Calculated properties

Randomly placed In atoms on Al sites in NiAl (Pm-3m) (25.0 per 100 lattice sites, or 50% of the Al sites) was studied in r²SCAN on PBEsol geometries, where its rough proportion of the projected density of states (PDOS) at the Fermi energy due to nickel equals 81 %, its rough proportion of the projected density of states (PDOS) at the Fermi energy due to aluminum equals 4 % and its rough proportion of the projected density of states (PDOS) at the Fermi energy due to indium equals 16 %.